First-principles data

Formula, Symmetry, Functional, Result
scandium nitride (Sc3N2), R-3m, r2SCAN, ε′(633 nm) 0.17; imaginary permittivity ε″ at 633 nm 8.0
intermetallic ScPt2In7, I4/mmm, r2SCAN, interband contribution to ε_2 at 0.5 eV 112; interband contribution to ε_2 at 0.75 eV 83; interband contribution to ε_2 at 1 eV 40; interband contribution to ε_2 at 1.25 eV 22; interband contribution to ε_2 at 1.5 eV 18; interband contribution to ε_2 at 2 eV 21
Sr3Te2O9, P6_3/mmc, r2SCAN, principal EFG component V_zz at the Te site 8.11 ×10²¹ V/m²; EFG asymmetry (Te) 0.00
Y6Co2Bi, Immm, r2SCAN, D(E_F) with spin-orbit interaction 0.55 per eV per atom
Na2Ni2TiS4, C2/m, r2SCAN, 3d-projected electron count per Ni site in the occupied bands 8.7; E_F-referenced center of mass of the occupied Ni 3d partial DOS -2.11 eV; 3d-projected electron count per Ti site in the occupied bands 2.7; E_F-referenced center of mass of the occupied Ti 3d partial DOS -3.14 eV; 3p-projected electron count per S site in the occupied bands 4.9; E_F-referenced center of mass of the occupied S 3p partial DOS -4.16 eV
Ba2Mg12Ge7, P-3, r2SCAN, stiffness coefficient c11 111 GPa; stiffness coefficient c12 25.6 GPa; stiffness coefficient c13 19.8 GPa; stiffness coefficient c33 104 GPa; stiffness coefficient c44 38.0 GPa; stiffness coefficient c14 -0.8 GPa
intermetallic Ag2In2Bi, P4/mbm, r2SCAN, nearest-neighbour spacing d(Ag–Ag) 2.88 Å; closest Ag–In contact distance 2.94 Å; closest Ag–Bi contact distance 3.25 Å
Rb4RuH6, R-3c, r2SCAN+SOC, r2SCAN band gap with spin-orbit coupling 0.66 eV
barium ruthenium oxide (Ba2RuO3), Immm, HSE06, computed bandgap 1.2 eV
magnesium cobalt oxide (Mg5CoO6), C2/m, r2SCAN+U, principal EFG component V_zz at the Co site 10.6 ×10²¹ V/m²; EFG asymmetry (Co) 0.07; abs(C_Q) for Co 108 MHz; highest Co NQR frequency 23.1 MHz
Zr6As2N, C2/m, r2SCAN, ε′(633 nm) 4.7; imaginary permittivity ε″ at 633 nm 23
C10H12La2O16, P21/c, r2SCAN+rVV10, hull distance 126 meV atom⁻¹; cohesive energy E_c 5.25 eV per atom; volumetric mass density 2.79 g/cm3